bare wz-ZnO(101̄0), top Zn atom (originally bonded to 3 O) carrying 2 dmae (the surface has 2 H on its O atoms; dmae = 2-dimethylaminoethoxide), 1.34 nm² cell
functional: r²SCAN+rVV10
remark: crowded by its periodic images
net Bader charge on the Zn atom: 1.32 e
sum of the Bader charges of the ligands: -1.20 e
Δz(Zn), outward positive: 0.31 Å
d_min(Zn–surface): 1.94 Å
N_b(Zn–surface), remaining: 2